When the (100) theta-Al2O3 surface (thickness t = 17.4 Å) is calculated with r²SCAN, the conduction band minimum below the vacuum level is 1.9 eV. In the lab, Al2O3 (amorphous) shows an electron affinity of 3 eV.
When Au substituting for Ru (next to 2 Pt, 4 Rh and 6 Ru) in Ru2RhPt in Pmm2 (25% Au) is calculated with GGA-PBEsol, the lattice constant a is 2.733 Å, the cell parameter along the b axis is 4.425 Å, the unit cell dimension c is 4.709 Å, the average distance from the dopant site to its 12 nearest neighbors is 2.734 Å and the atomic volume change ΔΩ/Ω_0 is 3.246 %.
We ran GGA-PBEsol on the (110) C1 N1 Ta1 Zr1 surface in P4/mmm, No. 123 (thickness t = 9.0 Å) and found that its density of electronic states g(E) within roughly 0.2 eV on either side of the Fermi level is 0.410 states/eV per atom.
We ran GFN1-xTB (tight binding) on C1 Ge4 Si14 Sn1 in P1, No. 1 and found that its m_e* is 0.37 m_0.
We ran MACE-MPA-0+D3(BJ) (machine-learned potential) on a sheet of NbOBrI in C2 (2 layers) and found that its cleavage energy E_cl is 0.3 J/m2.
We ran GGA-PBE on As-site Te (TeAs) in As1 Br1 Ca1 Mg1 in Pmm2, No. 25 (1/8 substitution) and found that its ΔE_sub is 0.1 eV.
When the (11-20) surface of InAlAsSb in R3m (5.8 Å film) is calculated with GGA-PBEsol (remark: doubtful: the cell's symmetry or starting geometry may have kept it from a lower structure), the density of electronic states g(E) within roughly 0.2 eV on either side of the Fermi level is 0.370 states/eV per atom.
We ran LDA on the (110) surface of zinc-blende AlAs in F-43m (12.2 Å film) and found that its calculated energy gap is 0.9 eV. Measurements on bulk AlAs (F-43m) find a band gap of 2.2 eV (0 K).